First-principles data

crystal & symmetry & theory & electron band mass [mₑ] \\
\hline
(NH4)2SnCl6 & Fm-3m & r²SCAN+rVV10 & 0.45 \\
NH4ScF4 & Pnma, no. 62 & r²SCAN+rVV10 & 2.40 \\
C14H14ClNO5 & P21 & r²SCAN+rVV10 & 18.00 \\
lutetium oxysulfide & P-3m1, no. 164 & r²SCAN & 0.67 \\
LiBaScBr6 & P-31c & r²SCAN+rVV10 & 15.00 \\
IrLi2K2O4 & C2/m, no. 12 & r²SCAN & 1.70 \\
Mn2SrRaO6 & P6_3/mmc, no. 194 & r²SCAN+U & 2.20 \\
ordered FrGa0.5Al0.5Se2 & C2, no. 5 & r²SCAN+rVV10 & 0.30 \\
TaTl2LiS4 & C2, no. 5 & r²SCAN+rVV10 & 0.87 \\
GaCuSeS & Cc, no. 9 & r²SCAN & 0.14 \\
Ag3LaCl6 & R-3, no. 148 & r²SCAN+rVV10 & 0.53 \\
Li3YTe3 & R-3 & r²SCAN+rVV10 & 1.10 \\
RbGa3Se2O6F6 & P6_3mc, no. 186 & r²SCAN & 4.50 \\
RaLaCuS3 & Cmcm & r²SCAN+rVV10 & 0.62 \\
HgZnSe2 & Cm & r²SCAN+rVV10 & 0.06 \\
CdSiAsP & I212121 & r²SCAN & 0.34 \\
Y3ErCs4Se8 & R-3m, no. 166 & r²SCAN+rVV10 & 0.48 \\
MnCeCsTe3 & Cmcm, no. 63 & r²SCAN+rVV10 & 24.00 \\
AcLiNa2Br6 & R3, no. 146 & r²SCAN+rVV10 & 0.49 \\
WCu6SiS8 & P6_3mc, no. 186 & r²SCAN & 6.70 \\
C5H6O4Zn & P2/c, no. 13 & r²SCAN+rVV10 & 3.40 \\
MoNpSr2O6 & P2_1/c, no. 14 & r²SCAN+U & 12.00 \\
InZnCl3 & Cc, no. 9 & r²SCAN+rVV10 & 1.60 \\
Nb3Cl7 & Cmce, no. 64 & r²SCAN & 17.00 \\